Simulation summary

Crystal  Symmetry  Theory  Mean electronic dielectric constant ε_∞  Direction-averaged n(0)
HfZr3O8  Amm2, No. 38  DFT (r2SCAN)  4.988  2.233